When SrFe2NAs in Cmcm is calculated with PET-OMat-S (machine-learned potential), the formation energy is -0.52 eV per atom. We ran r²SCAN on Ga3AlNi4Mn4Nb4 in P-43m, cubic and found that its formation energy is -0.14 eV per atom. When CuSr2PAs in Cmc21, orthorhombic is calculated with r²SCAN, the formation energy is -0.97 eV per atom. When BaAl3GaO7 in P63 is calculated with MACE-MPA-0 (machine-learned potential), the formation energy is -2.93 eV per atom. When BaSrLaFeO6 in F-43m is calculated with GGA-PBEsol (remark: not the ground state), the formation energy is -2.48 eV per atom. We ran r²SCAN on V3SiGe5 in C2, monoclinic and found that its formation energy is -0.17 eV per atom. We ran SG4 on Ti4WRu3 in P4/mmm (remark: doubtful: it includes the strain energy of another functional's geometry) and found that its formation energy is -0.54 eV per atom. When BaCuO2 in P3121 is calculated with r²SCAN, the formation energy is -1.76 eV per atom.